DFT results

crystal; functional; interlayer distance at the interface [angstrom]
ruthenium(0001)/yttrium oxyfluoride (0001) stack; r²SCAN+rVV10; 2.34
sodium(110)/scandium oxide (110) stack; r²SCAN+rVV10; 2.15
silver(111)/lithium fluoride (001) stack; r²SCAN+rVV10; 2.98
gold(111)/yttrium orthoaluminate (100) stack; r²SCAN+rVV10; 2.25